Computed values

Within DFT-HSE06, the point defect H(i) in 4H-SiC (P63mc) (4H polytype, charge 0, spin 1/2, about C3v symmetry, nucleus: C with 4 Si at 1.88 to 1.89 Å, 3.83 Å from the atom with the most spin, mean of 3 alike) (remark: this charge is never the stable one) is found to have a principal ¹³C hyperfine coupling constant of smallest magnitude of 14.4 MHz, an intermediate-magnitude principal value of the ¹³C hyperfine tensor of 14.4 MHz, a largest-magnitude principal value of the ¹³C hyperfine tensor of 19.8 MHz and a core-polarization correction to the ¹³C Fermi-contact hyperfine coupling of -1.51 MHz.